Calculated properties

| compound | symmetry | case | method | phase-matched effective d at 1064 nm in the best direction [pm/V] | phase-matched d²/n³ at 1064 nm [pm²/V²] | powder's d at 1064 nm [pm/V] | largest d for like polarisations at 1064 nm [pm/V] |
|---|---|---|---|---|---|---|---|
| HgV2TeO8 | P-4 | wavelength: 1064 | at 1064 nm, r2SCAN carried to HSE06's gap by Miller's rule | 3.09 | 1.48 | 3.52 | 4.81 |
| PbCO3 | R3m | wavelength: 1064 | at 1064 nm, r2SCAN carried to HSE06's gap by Miller's rule | 5.98 | 4.362 | 4.49 | 6.55 |
| Rb2ZnGeO4 | Cmc21 | wavelength: 1064 | at 1064 nm, r2SCAN carried to HSE06's gap by Miller's rule | 0.55 | 0.07 | 0.52 | 0.77 |
| Sn(OH)2 | Fdd2 | wavelength: 1064 | at 1064 nm, r2SCAN carried to HSE06's gap by Miller's rule | 0.00 | 0.00 | 5.73 | 10.75 |
| YGaTeO6 | P312 | wavelength: 1064 | at 1064 nm, r2SCAN carried to HSE06's gap by Miller's rule | 0.80 | 0.099 | 0.70 | 1.02 |
| K2AgPS4 | I-4 | wavelength: 1064 | at 1064 nm, r2SCAN carried to HSE06's gap by Miller's rule | 10.51 | 13.286 | 10.07 | 13.76 |
| SnHPO3 | R3 | wavelength: 1064 | at 1064 nm, r2SCAN carried to HSE06's gap by Miller's rule | 1.46 | 0.40 | 1.51 | 2.06 |
| RbThTeF3 | P3m1 | wavelength: 1064 | at 1064 nm, r2SCAN carried to HSE06's gap by Miller's rule | 14.39 | 23.89 | 11.54 | 17.21 |
| LiGaSi2N4 | Pc | wavelength: 1064 | at 1064 nm, r2SCAN carried to HSE06's gap by Miller's rule | 0.13 | 0.00 | 1.20 | 1.78 |
| CaGeN2 | I-42d | wavelength: 1064 | at 1064 nm, r2SCAN carried to HSE06's gap by Miller's rule | 7.26 | 4.687 | 6.15 | 8.41 |
| Ca2BeSi3N6 | P1 | wavelength: 1064 | at 1064 nm, r2SCAN carried to HSE06's gap by Miller's rule | 1.92 | 0.41 | 1.82 | 2.84 |
| Sn2(PO4)(OH) | P1 | wavelength: 1064 | at 1064 nm, r2SCAN carried to HSE06's gap by Miller's rule | 2.02 | 0.57 | 3.00 | 4.63 |